DFT results

Calculations on cubic MgRu₄Si₃ (magnesium ruthenium silicide) (Im-3m, #229) with DFT (r2SCAN) yield a B0 of 252 GPa. Calculations on CaMg2P2 (P-3m1) with hybrid DFT (HSE06) yield a theoretical E_gap of 2.09 eV. Calculations on the (111) surface of Li2RhGa (F-43m) with DFT (r2SCAN) yield a surface formation energy of 0.88 J/m^2. With hybrid DFT (HSE06), we obtain for cubic LiBC₄N₄ (LiTCB) (P-43m, #215) a theoretical E_gap of 8.10 eV. Calculations on orthorhombic ZrTiCo intermetallic (Pnma, #62) with DFT (r2SCAN) yield an average interband ε2 from 800 to 2500 nm of 36.4, a mean absorption cross section per unit volume of a small sphere in water at wavelengths from 700 to 1350 nm of 4.24 μm² per μm³ and a mean absorption cross section per unit volume of a small sphere in water at wavelengths from 400 to 700 nm of 9.8 μm² per μm³. Calculations on trigonal Mg₃PtCu₂ intermetallic (P-3m1, #164) with DFT (r2SCAN) yield a formation enthalpy of -0.37 eV per atom. With Boltzmann equation in the hybrid HSE06, we obtain for orthorhombic YMoO₃ (yttrium molybdenum oxide) (Pnma, #62) (remark: without scattering by spins) a maximum-to-minimum directional phonon thermal conductivity ratio at 300 K from HSE06 of 1.5, a smallest eigenvalue of the HSE06 κl tensor at 300 K of 2.08 W/(m K) and a mean phonon thermal conductivity at 300 K from Boltzmann transport with the HSE06 hybrid functional of 2.46 W/(m K). With AMSET without the carriers' screening of phonons (r2SCAN's bands fitted to HSE06's, with spin-orbit coupling), we obtain for Ag2ZnSiO4 (Pc) an AMSET electron drift mobility at T = 600 K of 16 cm² V⁻¹ s⁻¹, an n-type PF_max at 600 K calculated with AMSET of 2.1 μW/(cm K²), a Seebeck coefficient calculated with AMSET at 600 K and an electron concentration of 10¹⁹ cm⁻³ of -253 μV K⁻¹, a zT_max (n-type, 600 K, assumed κ_lat) of 0.11, a second-best-axis μn at 600 K computed with AMSET of 16 cm² V⁻¹ s⁻¹ and a Fröhlich scattering rate for electrons in the pristine material at 600 K of 272.2 per ps. Calculations on tetragonal HfCuGeAs (P4/nmm, #129) (gap: HSE06) with Meep, on r2SCAN yield a mask ΔBF between two pitches of 6.9 nm and a dense L/S contrast of the mask of 93.8 %. Calculations on the (110) surface plane of cubic SrVO₃ with DFT (r2SCAN) yield a work function Φ of 4.12 eV. With hybrid DFT (HSE06), we obtain for zincochromite (zinc chromite) a theoretical min. direct gap of 4.59 eV. Calculations on chalcopyrite ZnSnAs2 (I-42d) with AMSET without the carriers' screening of phonons (r2SCAN's bands fitted to HSE06's, with spin-orbit coupling) yield a Seebeck coefficient calculated with AMSET at 900 K and an electron concentration of 10¹⁹ cm⁻³ of -146 μV K⁻¹, a Fröhlich scattering rate for electrons in the pristine material at 900 K of 14.3 per ps and a fraction of electron scattering due to polar phonons in the pure crystal at 900 K of 86 %. With r2SCAN, with independent particles, we obtain for rhombohedral ScMg₃Rh₄ intermetallic (R-3m, #166) a film extinction coefficient at 193 nm of 1.78, a film refractive index at 193 nm of 1.09 and a layer thickness d (OD = 3, λ = 193 nm) of 63 nm. With DFT (r2SCAN), we obtain for tetragonal Fe₅Ir₄ intermetallic (I4/mmm, #139) a B0 of 230 GPa. With DFT-PBEsol, we obtain for cubic Y₃Ni₃Sb₄ (yttrium nickel antimonide) (I-43d, #220) a modulus of rigidity of 39 GPa and a tensile modulus of 103 GPa. Calculations on orthorhombic ZnAlON (Pmc2₁, #26) with Boltzmann equation in r2SCAN yield a relative coherence contribution to the lattice thermal conductivity at 300 K (BTE, r2SCAN) of 0.66 %, a highest-to-lowest directional ratio of lattice thermal conductivity κl at 300 K obtained by solving the BTE with r2SCAN force constants of 1.31, a lattice thermal conductivity along the least conductive direction at 300 K (BTE, r2SCAN) of 22.18 W/(m K), an average relative linewidth ⟨Γ/ω⟩ at 300 K from the r2SCAN phonon Boltzmann equation of 1.04 % and a κl,avg at T = 300 K (r²SCAN) of 25.8 W/(m K).